Computed values

gas-phase ligand exchange Ru(CH3)Cp(CO)2 + Al(CH3)3 → Ru(CH3)2(CO)2 + Al(CH3)2Cp
functional: transition-state theory with Eckart tunneling on ωB97M-V//ωB97X-D3(BJ)
remark: not checked against measurements; in ωB97M-V at 300 °C it's limited by the products' separation, so only an upper bound
log10(k<sub>∞</sub>/cm³ molecule⁻¹ s⁻¹) at 100 °C: -37.4
log10(k<sub>∞</sub>/cm³ molecule⁻¹ s⁻¹) at 200 °C: -31.1
log10(k<sub>∞</sub>/cm³ molecule⁻¹ s⁻¹) at 300 °C: -27.0
log10(k<sub>∞</sub>/cm³ molecule⁻¹ s⁻¹) at 400 °C: -24.4

amorphous In-Ga-Zn oxide (In:Ga:Zn = 1:4:1), O atom (bonded to 1 In and 2 Ga; 3.03 Å from the defect) at an O vacancy (charge 0; the missing O was bonded to 1 In, 2 Ga and 1 Zn; nearest metals Ga at 1.5 Å, Zn at 1.8 Å, In at 2.3 Å, Ga at 2.8 Å and Zn at 3.1 Å)
functional: LAK on r²SCAN geometries
remark: such values missed their lab check; a learned potential made the glass
¹⁷O C_Q: 3.89 MHz

indium gallium zinc oxide InGaZnO<sub>4</sub> in P2/m, no. 10, complex of a W dopant on an In site and antisite Zn on the Ga sublattice, Ga and Zn ordered in rows, charge 0, spin 1, on the In site with 6 O at a mean 2.19 Å, about Cs symmetry, nucleus: W with 6 O at 2.02 to 2.14 Å, part of the defect and with the most spin
functional: HSE
remark: sensitive to the k-mesh
Voronoi spin population of the atom: 1.528 electrons
N<sub>s</sub>↑ − N<sub>s</sub>↓ in the atom's PAW sphere: 0.121 electrons
p contribution to the site's PAW-sphere spin magnetisation: 0.004 electrons
d-projected spin magnetization within the atom's PAW sphere: 1.443 electrons
f-projected spin magnetization within the atom's PAW sphere: 0.001 electrons

clean amorphous Al<sub>2</sub>O<sub>3</sub> surface, etch step ClF3(g) → ClF2 (on 1 Al and 1 O) + F (on 1 Al) (ClF3 breaking its Cl-F bond), 1.11 nm² cell
functional: rev-vdW-DF2//r²SCAN+rVV10
remark: not checked against measurements; a lower product lies off this path; one patch of a glass that a learned potential made
product energy relative to the separated reactants: -3.39 eV

thermal ALD of W on W(110) using WOF<sub>4</sub> and Si<sub>2</sub>H<sub>6</sub>, doses: 10 Pa for 2 s then 100 Pa for 10 s, with 5 s purges
functional: a mean-field microkinetic model on optB88-vdW//rev-vdW-DF2 (worse than guessing on published processes)
remark: this model missed its lab check; some by-products' volatility is assumed; saturation is unsure, as dense layers rebuild the surface; near this end, the outcome rests on a by-product's vapour pressure, which is very unsure
T<sub>min</sub> of the ALD window (scan range 50–400 °C): 225 °C

dehydrated amorphous SiO<sub>2</sub> surface exposing strained silicon atoms and bearing 1.4 free OH groups per square nanometer, surface Si atom (bonded to 4 O, and to Cl of the adsorbate; 1.1 Å below the adsorbate-free surface's top heavy atom) beside intact adsorbed HfCp2Cl2, coverage 0.69 per nm²
functional: r²SCAN+rVV10
remark: one small patch, and a learned potential made the glass; the surface is metastable, as it has a lower form
length of the shortest silicon–oxygen bond: 1.66 Å
maximum bond distance r<sub>max</sub>(Si–O): 1.75 Å
Si–Cl(ads) bond length: 2.26 Å

anatase TiO<sub>2</sub>, complex of an Al dopant on a Ti site and a N dopant on an O site, charge +1, spin 1/2, about Cs symmetry, nucleus: O with 3 Ti at 1.92 to 1.99 Å, 3.68 Å from the atom with the most spin, mean of 2 alike
functional: r²SCAN on HSE06 geometries
remark: in a test radical the isotropic part was over 25% off the all-electron value
isotropic hyperfine interaction with the oxygen-17 nucleus: -2.74 MHz
anisotropic part b of the ¹⁷O hyperfine interaction (A∥ = a<sub>iso</sub> + 2b): -1.18 MHz

CF<sub>2</sub>/GaN(0001), H on 3/4 of the outermost Ga atoms, coverage 0.95 per nm², intact
functional: r²SCAN+rVV10
remark: not checked against measurements; the slab has an unscreened polarization field; at best metastable, as a reacted form is lower in r2SCAN+rVV10
adsorption energy E<sub>ads</sub> (negative = exothermic): -1.30 eV

non-crystalline In-Ga oxide of metal composition In:Ga = 1:5, Ga atom (with a share of the trapped electrons; neighbours O at 1.90, 1.90 and 1.94 Å; nearest metal Ga at 2.65 Å; 1.55 Å from the defect) at an O vacancy (charge 0; the missing O was bonded to 3 Ga; nearest metals Ga at 1.5 Å, Ga at 1.6 Å, Ga at 2.1 Å, Ga at 3.3 Å and Ga at 3.4 Å)
functional: r²SCAN ΔSCF
remark: not checked against measurements; a learned potential made the glass
E<sub>B</sub>(Ga 2p) − ⟨E<sub>B</sub>(Ga 2p, defect-free film)⟩: -0.18 eV

aqueous cleavage of the Si-H bond of SiH(NH2)2-H (a cluster model of hydrogen-rich nitride or polysilazane) by F⁻, 3 further explicit waters, etchant at 1 mol/L, associative path
functional: LC-ωPBE-D3(BJ)/SMD//B3LYP-D4
remark: this method missed its lab check
Δ‡G at 25 °C (greatest increase from the reactants or any preceding local minimum): 87.2 kJ mol⁻¹
lg(k/s⁻¹) per bond from Eyring theory at 25 °C and c(etchant) = 1 mol/L: -2.5

zinc-blende CdTe, Ge dopant on a Cd site, charge 0, atom: Cd with 4 Te at 2.84 Å, 4.7 Å from the defect
functional: r²SCAN
ground-state Bader charge of Cd: 0.60 e
Cd Bader charge variation ΔQ with respect to the perfect lattice: 0.00 e

non-crystalline In-Zn oxide of metal composition In:Zn = 5:1, In atom (bonded to 6 O; 2.57 Å from the defect) at interstitial H (charge +1; as a hydroxyl; nearest metals In at 2.6 Å, In at 2.6 Å, In at 2.6 Å, In at 2.8 Å and In at 3.4 Å)
functional: r²SCAN
remark: not checked against measurements; a learned potential made the glass; without the cell's charged background, about 0.2 eV higher per unit of positive charge; with the core hole its sign may differ
initial-state In 1s core-level shift (CLS) from the mean In binding energy in the defect-free film: -0.24 eV
initial-state ΔBE(In 1s) vs. the same atom without the defect: 0.01 eV

clean (100) surface of germanium with p(2×2) ordering of buckled dimers, F atom (bonded to C; F-C 1.37 Å; one of 4 alike) of intact adsorbed hexafluorobutadiene, coverage 0.78 per nm²
functional: PBEsol ΔSCF on r²SCAN+rVV10 geometries
remark: not checked against measurements
core-level F 1s binding-energy shift relative to F bonded to C in gaseous C<sub>4</sub>F<sub>6</sub>, F-C 1.31 Å: -3.61 eV

CCHCHCC* fragmentation step giving CHCHC* + C2* on a Ti<sub>5</sub>Si<sub>3</sub>(0001) slab with an Si/Ti mixed termination
functional: optB88-vdW//rev-vdW-DF2
remark: not checked against measurements; the program warned about an electronic state; an adsorbed atom has sunk below the surface
reaction energy relative to isolated adsorbed species, without coadsorbate interactions: -2.28 eV

reaction of SiFI3 with HI to form SiI4 and HF in the gas phase
functional: ωB97M-V//ωB97X-D3(BJ)
κ<sub>Eck</sub> at 100 °C for the highest-lying TS: 1
κ<sub>Eck</sub> at 200 °C for the highest-lying TS: 1
κ<sub>Eck</sub> at 300 °C for the highest-lying TS: 1
κ<sub>Eck</sub> at 400 °C for the highest-lying TS: 1

Ni-Al compound Ni<sub>2</sub>Al<sub>3</sub> in P-3m1, no. 164, boron trapped by the nickel vacancy, B next to 8 Al and 3 Ni
functional: r²SCAN
remark: rough, from a coarse k-mesh
relaxation volume ΔV<sub>rel</sub>: -4.1 Å3